Computed values

Formula & Symmetry & Case & Method & Remark & Result \\
\hline
rutile (TiO$_{2}$) & - & Au at an interstitial site & r2SCAN with HSE06 band edges & a lower state may be missing; spin-orbit coupling matters here, and is left out; less sure for a partly filled d or f shell; an unsure finite-size correction; the host's gap is unsure & (5+/3+) CTL above the VBM 1.26 eV; (5+/3+) CTL below the CBM 2.12 eV \\
cubic Y$_{2}$O$_{3}$ & No. 206 & Y-site Cd, 8a site, CN = 6 (O), d$_{avg}$ = 2.28 Å & DD-RSH-CAM & the carriers may be the host's own; a charge may not be stable; the host's gap may be too wide; this method missed its lab check & (−/3−) CTL above the VBM 6.51 eV; (−/3−) CTL below the CBM 0.57 eV \\
beta-Si$_{3}$N$_{4}$ & No. 176 & Si-site Pt, lowest-energy configuration for each charge state & DFT-HSE06 & not checked against measurements & (0/−) CTL above the VBM 2.07 eV; linear pressure coefficient of ε(0/-1) − E$_{VBM}$ 13 meV/GPa; pressure dependence of the (0/-1) level depth below E$_{C}$, d(E$_{C}$ − E$_{T}$)/dP 1 meV/GPa \\
substitutional Sn on the Te site in freestanding 2H-MoTe$_{2}$ monolayer & - & - & dielectric-dependent range-separated hybrid r2SCAN & the defect holds the carrier little better than the perfect sheet does; a charge is only barely stable; such values missed their lab check & (−/2−) CTL above the VBM 1.82 eV; (−/2−) CTL below the CBM 0.09 eV; vacuum-referenced (-1/-2) charge transition level -3.58 eV \\
h-BN & No. 194 & Mo at an interstitial site & DD-RSH-CAM & a lower state may be missing; less sure for a partly filled d or f shell; this method missed its lab check & (3+/2+) CTL above the VBM 0.44 eV; (3+/2+) CTL below the CBM 6.29 eV; (2+/+) CTL above the VBM 1.85 eV; (2+/+) CTL below the CBM 4.88 eV; (+/0) CTL above the VBM 3.51 eV; (+/0) CTL below the CBM 3.22 eV \\
orthorhombic O2 Zr1 & No. 29 & Pt at an interstitial site & DFT-HSE06 & a lower state may be missing; the guest may have taken a host atom's site; spin-orbit coupling matters here, and is left out; less sure for a partly filled d or f shell; the host's gap may be too narrow; this method missed its lab check & (0/2−) CTL above the VBM 3.79 eV; (0/2−) CTL below the CBM 1.74 eV \\
F_Se point defect in a free-standing Cairo-pentagonal PdSe$_{2}$ monolayer & - & - & r2SCAN+rVV10+SOC & such values missed their lab check & (+/0) CTL above the VBM -0.51 eV; (+/0) CTL below the CBM 2.12 eV; vacuum-referenced (+1/0) charge transition level -6.12 eV; (0/−) CTL above the VBM 1.30 eV; (0/−) CTL below the CBM 0.30 eV; vacuum-referenced (0/-1) charge transition level -4.30 eV \\
α-quartz SiO$_{2}$ & No. 154 & Si-site Hg, total magnetic moment 0 μB for q = 0 and 1 μB for q = -1, metastable configuration at q = 0 & DFT-r2SCAN & this method missed its lab check & (0/−) CTL above the VBM 1.59 eV; (0/−) CTL below the CBM 5.02 eV \\
orthorhombic ordered Hf$_{0.5}$Zr$_{0.5}$O$_{2}$ & No. 65 & N at an interstitial site & DFT-HSE06 & a lower state may be missing; the host's gap may be too narrow; this method missed its lab check & (3+/2+) CTL above the VBM 1.43 eV; (3+/2+) CTL below the CBM 3.88 eV; (−/3−) CTL above the VBM 3.47 eV; (−/3−) CTL below the CBM 1.85 eV \\
Si-I & - & Cd at an interstitial site, overall spin moment 0 μB when the defect charge is +2, 1 μB when it is +1 & DFT-HSE06 & one charge is never the lowest (negative U) & (2+/+) CTL above the VBM 0.59 eV; (2+/+) CTL below the CBM 0.55 eV \\
added indium atom in amorphous SiO$_{2}$ of low density & - & ensemble mean over amorphous models, lowest-energy site in each & PBEsol on r2SCAN geometries & not checked against measurements; the glass is a bond-switching model; inside a band & (2+/+) CTL above the VBM -0.65 eV \\
3R-MoS$_{2}$ & No. 160 & Co at an interstitial site & DFT-HSE06 & a lower state may be missing; less sure for a partly filled d or f shell; a charge may not be stable; this method missed its lab check & (2+/+) CTL above the VBM 0.08 eV; (2+/+) CTL below the CBM 1.26 eV \\
β-MoSi$_{2}$ & No. 180 & Si-site Se & r2SCAN with HSE06 band edges & an unsure finite-size correction; a charge may not be stable; this method missed its lab check & (2+/+) CTL above the VBM 0.26 eV; (2+/+) CTL below the CBM 0.28 eV; (+/0) CTL above the VBM 0.30 eV; (+/0) CTL below the CBM 0.24 eV \\
4H-SiC & - & Fe at an interstitial site, total magnetic moment 3 μB for q = +1 and 2 μB for q = 0, metastable configuration at q = +1 & DFT-HSE06 & - & (+/0) CTL above the VBM 1.68 eV; (+/0) CTL below the CBM 1.46 eV \\
interstitial Cu in amorphous ZnSnO$_{3}$ & - & ensemble mean over amorphous models, lowest-energy site in each & r2SCAN+rVV10 on r2SCAN geometries & not checked against measurements; a learned potential made the glass; charge or spin leaves the guest in some cells; a charge between them is left out, as it didn't stay on the guest; inside a band & (+/−) CTL above the VBM 1.25 eV \\
Rh_Pd point defect in a free-standing Cairo-pentagonal PdS$_{2}$ monolayer & - & - & r2SCAN+rVV10 & such values missed their lab check & (+/0) CTL above the VBM -0.43 eV; (+/0) CTL below the CBM 1.87 eV; vacuum-referenced (+1/0) charge transition level -6.18 eV; (0/−) CTL above the VBM 1.15 eV; (0/−) CTL below the CBM 0.29 eV; vacuum-referenced (0/-1) charge transition level -4.60 eV \\
cubic Ca1 F2 & No. 225 & Ca-site Na & DD-RSH-CAM & a lower state may be missing; the host's gap may be too wide; this method missed its lab check & (+/0) CTL above the VBM 3.28 eV; (+/0) CTL below the CBM 10.06 eV; (0/−) CTL above the VBM 3.87 eV; (0/−) CTL below the CBM 9.47 eV \\
rutile GeO$_{2}$ & - & B at an interstitial site & HSE06 + a hydrogenic model with r2SCAN's band mass & a lower state may be missing; the host's gap may be too narrow; this method missed its lab check & (+/0) CTL above the VBM 3.78 eV; (+/0) CTL below the CBM 0.02 eV \\
wurtzite BeO & P63mc & interstitial H, in its lowest form at each charge & DD-r2SCAN & not checked against measurements & (+/−) CTL above the VBM 6.75 eV; linear pressure coefficient of ε(+1/-1) − E$_{VBM}$ 7 meV/GPa; pressure dependence of the (+1/-1) level depth below E$_{C}$, d(E$_{C}$ − E$_{T}$)/dP 44 meV/GPa \\
an adatom of Si on free-standing monolayer 2H-MoSe2 & - & - & r2SCAN+rVV10+SOC & the same atoms are lower as another defect; such values missed their lab check & (+/0) CTL above the VBM 0.64 eV; (+/0) CTL below the CBM 0.82 eV; vacuum-referenced (+1/0) charge transition level -4.84 eV; (0/−) CTL above the VBM 1.85 eV; (0/−) CTL below the CBM -0.38 eV; vacuum-referenced (0/-1) charge transition level -3.63 eV \\
normal spinel MgAl$_{2}$O$_{4}$ & - & Mg-site Na & r2SCAN with HSE06 band edges + a polaron self-interaction correction & the host's gap may be too narrow; this method missed its lab check & (0/−) CTL above the VBM 2.00 eV; (0/−) CTL below the CBM 5.18 eV \\
rhombohedral Ga1 In1 O4 Zn1 & No. 160 & Ga-site vanadium & DFT-HSE06 & less sure for a partly filled d or f shell; the host's gap may be too narrow; this method missed its lab check & (2+/+) CTL above the VBM 1.20 eV; (2+/+) CTL below the CBM 1.83 eV; (+/0) CTL above the VBM 2.34 eV; (+/0) CTL below the CBM 0.70 eV \\
substitutional Cu on the W site in freestanding 2H-WS$_{2}$ monolayer & - & - & rev-vdW-DF2 & such values missed their lab check & (+/0) CTL above the VBM 0.17 eV; (+/0) CTL below the CBM 1.69 eV; vacuum-referenced (+1/0) charge transition level -5.76 eV; (0/−) CTL above the VBM 1.33 eV; (0/−) CTL below the CBM 0.54 eV; vacuum-referenced (0/-1) charge transition level -4.60 eV \\
tetragonal PbTiO$_{3}$ & - & C at an interstitial site & G₀W₀@r2SCAN + r2SCAN relaxation energies & a lower state may be missing; the host's gap is unsure; not converged with the cell's size; not checked against measurements & (0/−) CTL above the VBM 2.60 eV; (−/2−) CTL above the VBM 2.67 eV \\
β-Ga$_{2}$O$_{3}$ & No. 12 & Ga-site W, lowest-energy configuration for each charge state & DFT-HSE06 & not checked against measurements & (2+/+) CTL above the VBM 2.99 eV; linear pressure coefficient of ε(+2/+1) − E$_{VBM}$ 3 meV/GPa; pressure dependence of the (+2/+1) level depth below E$_{C}$, d(E$_{C}$ − E$_{T}$)/dP 43 meV/GPa \\
ferroelectric LiNbO3 & R3c & interstitial Ni & DD-RSH-CAM & a lower state may be missing; less sure for a partly filled d or f shell; a charge may not be stable; this method missed its lab check & (4+/3+) CTL above the VBM 1.52 eV; (4+/3+) CTL below the CBM 4.78 eV; (3+/2+) CTL above the VBM 1.63 eV; (3+/2+) CTL below the CBM 4.66 eV \\
HfO2 & Pca21 & N on O's site next to a vacancy of O, in its lowest form at each charge & DD-r2SCAN & its two charges lie on unlike sites or axes; not checked against measurements & (0/−) CTL above the VBM 4.63 eV; linear pressure coefficient of ε(0/-1) − E$_{VBM}$ 0 meV/GPa; pressure dependence of the (0/-1) level depth below E$_{C}$, d(E$_{C}$ − E$_{T}$)/dP 11 meV/GPa \\
interstitial Mo in amorphous Si$_{2}$N$_{2}$O & - & ensemble mean over amorphous models, lowest-energy site in each & PBEsol on r2SCAN geometries & not checked against measurements; a learned potential made the glass; the guest binds to a flaw of the glass in some cells; this method may prefer other sites; inside a band & (3+/2+) CTL above the VBM -0.33 eV \\
diamond (C) & - & substitutional B neighboring substitutional B, lowest-energy configuration for each charge state & DFT-r2SCAN & - & (0/−) CTL above the VBM 0.87 eV; linear pressure coefficient of ε(0/-1) − E$_{VBM}$ -2 meV/GPa; pressure dependence of the (0/-1) level depth below E$_{C}$, d(E$_{C}$ − E$_{T}$)/dP 8 meV/GPa \\
CuAu-ordered Ga$_{0.5}$Al$_{0.5}$As & - & Ga-site Mo, ordered alloy & G₀W₀@r2SCAN + r2SCAN relaxation energies & less sure for a partly filled d or f shell; not converged with the cell's size; not checked against measurements & (0/−) CTL above the VBM 1.74 eV \\
adatom of S on the S face on free-standing monolayer WSSe (Janus 2H) & - & - & r2SCAN+rVV10+SOC & such values missed their lab check & (0/−) CTL above the VBM 1.98 eV; (0/−) CTL below the CBM -0.40 eV; vacuum-referenced (0/-1) charge transition level -3.44 eV \\
interstitial Tl impurity in carbon-doped silicon oxide (SiCOH) with 2 CH3 per 3 Si & - & ensemble mean over amorphous models, lowest-energy site in each & PBEsol on r2SCAN geometries & not checked against measurements; the glass is a bond-switching model & (+/0) CTL above the VBM 4.44 eV \\